Computed values

## Pb₂Pt₅Sc in I4/mmm
r2SCAN meta-GGA results
atomic volume: 20.6 Å³/atom